DFT results

[DD-PBE0 on HSE06 geometries] wurtzite AlN, zirconium dopant on an aluminum site paired with a nitrogen vacancy, charge +1, spin 1/2, about Cs symmetry, nucleus: Al with 3 N at 1.86 to 1.90 Å, 2.91 Å from the atom with the most spin: e²qQ/h of ²⁷Al = 11.8 MHz, Voronoi atomic spin population ρ = 0.144 electrons
[RPBE//rev-vdW-DF2] the reaction Al(CH3)3* → Al(CH3)2* + CH3* on Al-terminated Al3Ti(110) precovered with 17.9 Ti per nm², 1.4 nm² cell (remark: the surface itself rearranges; the program warned about an electronic state; no saddle was found on the path): apparent activation energy along the proposed path, relative to the reactant in the gas phase = -1.85 eV
[PW6B95-D3(BJ)//ωB97X-D3(BJ)] the gas-phase abstraction ScCp2Cl + SiH3 → ScCp2 + SiH3Cl (remark: the same calculation in ωB97M-V missed its lab check on transition metals' reaction enthalpies): heat of reaction ΔH at 298 K = 30.1 kJ mol⁻¹
[r2SCAN+rVV10] 2H-MoTe2 in P63/mmc, iodine dopant on a tellurium site: distance between I and its nearest neighbor Mo in the 0 charge state = 2.75 Å, I off-site displacement, q = 0 = 0.05 Å
[PBE0-D3(BJ)//ωB97X-D3(BJ)] product complex of the gas-phase protolysis Ni(EtCp)2 + HI → Ni(EtCp)I + EtCpH, triplet; EtCpH: 1-ethylcyclopentadiene (remark: not checked against measurements): H_rel (298 K, separated reactants as zero) = -61.8 kJ mol⁻¹
[r2SCAN molecular dynamics] rearranged configuration of F- and NH-bearing amorphous Si3N4, one impact of a neutral 25 eV He atom, incident along the normal, on a line that passes 1.77 Å from H 0.7 Å above the top and 1.30 Å from N at the top, slab at 0 K, depths below the host's highest atom, negative above it (remark: one trajectory, not a mean; a learned potential made the glass): potential energy gain after 111.1 fs = 5.42 eV
[HSE06-D3(BJ)//r2SCAN+rVV10] hydroxylated monoclinic HfO2(-111), with 2.3 terminal OH and 2.3 bridging OH per nm², reaction O-TiCl3* + H2O → O-TiCl2(OH)* + HCl (co-reactant's ligand exchange; following O-H* + TiCl4 → O-TiCl3* + HCl; the grafted Ti is bonded to two O of the surface), 1.31 nm² cell (remark: not checked against measurements): initial-state adsorption energy ΔE_ads (negative if energetically favourable) = -1.42 eV, reaction energy from separated reactants to separated products = 0.36 eV, energy of the separated products relative to the separated reactants for the best site identified = -0.20 eV
[DD-r2SCAN] diamond cubic Si, bismuth at a substitutional site paired with a silicon interstitial, net spin 1 μB at charge 0 and 0 μB at charge -1 (remark: it has rearranged away from the named sites): (0/-) acceptor level above the valence band = 0.91 eV, (0/-) acceptor level below the conduction band = 0.24 eV
[ωB97M-V/SMD//B3LYP-D4] second intermediate in the aqueous cleavage of the Si-O bond of Si((CH2)3NH2)(OH)2-OSiH3 (a cluster model of a low-k film or a silane's monolayer) by acid hydrolysis with H3O⁺, 3 further explicit waters, etchant at 1 mol/L, associative path; at this point: adduct: WBI(Si–O_leaving) = 0.53, IAO charge on the central Si atom = 1.76 e, leaving-oxygen IAO charge = -1.05 e
[HSE06 ΔSCF on r2SCAN+rVV10 geometries] a-InGaZnO4 with OH coverage of 6.9 nm⁻², surface O atom (bonded to Zn and Ga, and to Zr of the adsorbate; 0.5 Å below the adsorbate-free surface's top heavy atom) beside reacted Zr(NEtMe)4 (turned into C12H33N4Zr (with H from the slab, on Ga and O)), coverage 0.43 per nm² (remark: its lab check passed, but had no case like this; one small patch, and a learned potential made the glass; the surface is metastable, as it has a lower form; other products may be lower): BE(O 1s) relative to E_vac of the surface prior to adsorption (single-line experimental calibration) = 534.39 eV, O 1s relative binding energy (substrate line set to zero) = -0.14 eV
[ωB97M-V/SMD//B3LYP-D4] the aqueous cleavage of the Si-Sb bond of SiF3-SbH2 (a cluster model of antimony-doped silicon) by HF, 3 further explicit waters, etchant at 1 mol/L, associative path (remark: this method missed its lab check): ΔE_el(separated reactants → reactant complex) = -19.1 kJ mol⁻¹, electronic energy of TS1 (Si–F bond formation and H transfer) relative to the separated reactants = -12.0 kJ mol⁻¹, ΔE_elec of the first intermediate (adduct) vs. separated reactants = -47.7 kJ mol⁻¹, electronic energy of the second transition state (formation of the Si–O bond) with respect to the isolated reactants = -10.9 kJ mol⁻¹, electronic energy of the second intermediate (adduct) relative to the isolated reactants = -25.9 kJ mol⁻¹, apparent electronic barrier of the third transition state from the separated reactants, Si-Sb breaks and 2 H transfers = 12.5 kJ mol⁻¹
[transition-state theory with Eckart tunneling on ωB97M-V//ωB97X-D3(BJ)] gas-phase ligand exchange Rh(C2H4)2(acac) + GeH4 → RhH(C2H4)2 + GeH3OC(CH3)(CHC(CH3)(O)), acac: acetylacetonate (remark: not checked against measurements; a far lower saddle may exist): base-10 logarithm of the high-pressure-limit probability of reaction per collision at 100 °C = -22.3, base-10 logarithm of the high-pressure-limit probability of reaction per collision at 200 °C = -18.5, base-10 logarithm of the high-pressure-limit probability of reaction per collision at 300 °C = -15.9, base-10 logarithm of the high-pressure-limit probability of reaction per collision at 400 °C = -14.1
[TASK on r2SCAN geometries] Si-doped GaAlAs2 (P-4m2, 1.4×10²¹ cm⁻³, 12.5% of Ga sites substituted), ordered alloy, periodic array of neutral dopants, at the undoped r2SCAN lattice, no spin-orbit coupling (remark: the same calculation in HSE06 missed its lab check): theoretical ΔE_g on doping (host-like band edges) = -0.116 eV
[ωB97X-D3(BJ)] the product complex of the gas-phase ligand exchange TaHF4 + AlH3 → TaH2F3 + AlH2F, singlet: Al-F bond distance (bond that forms during the reaction) = 1.65 Å, MBO(Al–F) for the bond formed during the reaction = 1.09
[rev-vdW-DF2] reaction Al(C2H5)(EtCp)* → Al(EtCp)* + C2H5* on Al-terminated NiAl(100) (remark: the saddle is mainly another motion than the bond's breaking): length of the breaking Al-C bond in the transition state = 3.46 Å, modulus of the imaginary harmonic frequency of the transition structure on a rigid slab = 40 1/cm, total net Bader charge of the adsorbed species in the TS geometry = -3.35 e, ZPE correction to E_a,fwd = -0.04 eV
[HSE06] C-type Y2O3, diffusion of interstitial gold, path: the lowest for long-range travel, charge +1 (remark: not checked against measurements): diffusion energy barrier = 0.67 eV, migration volume (positive if pressure raises the barrier) = -1.7 Å³, strain derivative of the migration barrier for biaxial strain in the (001) plane (tensile positive), minimum over orientations = -9 meV/%, rate of change of the diffusion barrier with equibiaxial tensile strain in the (001) plane, highest value over orientations = 46 meV/%, smallest signed change in migration barrier per unit tensile strain over all orientations, uniaxial stress along [110] = -23 meV/%, maximum strain derivative of the migration barrier over orientations, uniaxial stress along [110] (tensile strain positive) = 44 meV/%
[r2SCAN with a full core hole] amorphous phase of In-Ga-Zn-O with 2:3:1 cation stoichiometry, O atom (neighbours Ga at 1.81 Å (which has 4 O), In at 2.14 Å (5 O), In at 2.17 Å (4 O); 3.38 Å from the defect) at an O vacancy (charge 0; the missing O was bonded to 3 In; nearest metals In at 1.8 Å, In at 2.0 Å, In at 2.5 Å, Zn at 3.4 Å and Ga at 3.5 Å) (remark: such values missed their lab check; a learned potential made the glass): O K-edge onset energy relative to that of the same atom in the defect-free cell = -0.35 eV, O K-edge XAS centroid shift vs. the same atom in the defect-free structure = 0.52 eV
[PBEsol ΔSCF on r2SCAN+rVV10 geometries] bare GaAs(110), O atom (bonded to Ru, and to As and Ga of the surface) of intact adsorbed RuO4, coverage 0.74 per nm² (remark: its lab check passed, but had no case like this; partly dissociated, with a bond stretched by over 18%; a bond of the surface opens; less sure, as electrons probably drifted into a level that the hole pulls down): BE(O 1s) relative to E_vac of the surface prior to adsorption (single-line experimental calibration) = 536.00 eV
[ωB97X-D3(BJ)] activated complex through which SiF4 and SiCl(CH3)3 exchange ligands in the gas phase to form SiClF3 and SiF(CH3)3, singlet path: imaginary frequency ν‡ (absolute value) = 191 1/cm, net Hirshfeld charge on the first reactant moiety = -0.24 e
[r2SCAN] InGaZnO4 (space group R3m) with 4% Si substitution on the Ga sublattice (4.9×10²⁰ cm⁻³), crystal with Ga and Zn in separate layers, periodic array of neutral dopants, at the undoped r2SCAN lattice (remark: not checked against measurements): mean linear strain ε_lin if the fixed-cell constraint were released = -0.024 %, eigenstrain along the c axis = -0.080 %, fractional change in lattice spacing normal to c if the supercell were relaxed = 0.004 %, lattice strain Δa/a_0 normalised by the number of dopant atoms per unit volume = -0.49 Å³, theoretical strain-only band gap change ΔE_g on doping = 0.004 eV
[ωB97X-D3(BJ) (ωB97X-V for some structures)] the gas-phase reaction MoO2(acac)2 + cyclo[NHSiH2NHSiH2] → MoO2(NHSiH2NHSiH2OC(CH3)(CHC(O)(CH3)))(acac), second reactant: a molecular model of a silazane ring of two Si; surface modeled: silicon nitride; acac: acetylacetonate (remark: another of the model's groups binds in the highest saddle, which may lie too low; a structure keeps a stray imaginary mode): activation entropy ΔS‡ at 298 K and 1 bar for the singlet pathway from isolated reactants = -202.4 J/(mol K), ΔZPVE from the separated reactants to the singlet TS = 7.0 kJ mol⁻¹
[ωB97M-V/SMD//B3LYP-D4 with no outer waters] [TeOF3(OH)]2- in aqueous media, square pyramidal, singlet: Te partial atomic charge (IAO) = 2.08 e, IAO charge per coordinated F (avg.) = -0.77 e, intrinsic atomic orbital (IAO) charge of the hydroxo ligand = -0.62 e, IAO charge on the oxo ligand = -1.17 e, net atomic charge of the most positive H from IAO population analysis = 0.376 e
[r2SCAN+rVV10//rev-vdW-DF2] Mo(C6H6)(CO)3* → Mo(CO)3* + C6H6* on Mo(110) precovered with 11.4 H atoms/nm², 1.75 nm² cell (remark: the same calculation in rev-vdW-DF2 missed its lab check on clean surfaces' barriers; the surface itself rearranges; only an estimate, as no saddle converged; the clean surface's value is doubtful): ΔE_a,app (covered − clean), with gas-phase reference states = 4.22 eV
[transition-state theory on HSE06-D3(BJ)//r2SCAN+rVV10 with a ωB97M-V cluster correction] α-cristobalite SiO2(101) with 4.9 Cl per nm², etch step (*O)3SiCl + Cl2(g) → (*O)2SiCl2 + *OCl (Cl2 breaking the Si-O back bond), 1.63 nm² cell (remark: r2SCAN+rVV10 missed its lab check on barriers; a lower path may exist): log10 of the forward rate per vacant site (s⁻¹) from the gas at a reactant partial pressure of 1 Torr and 25 °C = -55.2, log10 of the forward rate per vacant site (s⁻¹) from the gas at a reactant partial pressure of 1 Torr and 250 °C = -30.8, log10 of the forward rate per vacant site (s⁻¹) from the gas at a reactant partial pressure of 1 Torr and 600 °C = -17.6, log10 of the rate constant in s⁻¹ for reaction from the adsorbed state at 25 °C = -49.8, log10 of the rate constant in s⁻¹ for reaction from the adsorbed state at 250 °C = -23.6, log10 of the rate constant in s⁻¹ for reaction from the adsorbed state at 600 °C = -9.7